{"compound": "Si: silicon with 1 As and 1 Sb added, and 3 Si removed, in charge state −1, structure 30fdce", "method": "PBEsol", "energy change from the start [eV]": -0.48}